DFT results

tetragonal Fe2RhSi in P4mm, #99 / r2SCAN / width of the hyperbolic frequency range: 0.00 eV / mean imaginary part of the interband dielectric function from 800 to 2500 nm: 35
rhombohedral FrICl2 in R-3m, #166 / r2SCAN+rVV10 / hull distance: 0.0 meV/atom / crystal density: 4.92 g/cm³ / SOC-corrected formation energy: -1.362 eV atom⁻¹